According to PBE, InN in F-43m, cubic has a longitudinal speed of sound in a polycrystal of 5.352 km/s, a transverse speed of sound in a polycrystal of 2.789 km/s and an elastic Debye temperature of 368.0 K. Experimentally, InN (wurtzite, P63mc) has a Debye temperature of 660 K (calorimetric, calorimetry).

According to HSEsol, a two-dimensional structure of ZrTiN2Cl2 in P2/m, monoclinic (1 layer) (remark: doubtful: the step to a band edge, which was taken from another method's bands, may not hold here) has a calculated smallest direct gap of 2.592 eV.